Computed values

amorphous form of InGaZnO4, O atom (bonded to 1 In and 3 Zn; 2.42 Å from the defect) at an O vacancy (charge 0; the missing O was bonded to 2 In and 1 Zn; nearest metals In at 1.8 Å, In at 1.8 Å, Zn at 2.9 Å, Zn at 3.4 Å and Ga at 3.6 Å)
functional: LAK on r2SCAN geometries
remark: such values missed their lab check; a learned potential made the glass; the sign means little, as η is near 1
¹⁷O quadrupolar coupling constant C_Q: -2.46 MHz